Simulation summary

Calculations on diffusion of the pair of substitutional Si and a vacancy on Ta sites along the Σ7 (21-30) twin boundary in WC-type TaN with DFT (PBEsol) (remark: not checked against measurements; not relaxed in its magnetic state) yield a segregation energy from the same defect in bulk TaN (negative if bound) of -1.50 eV.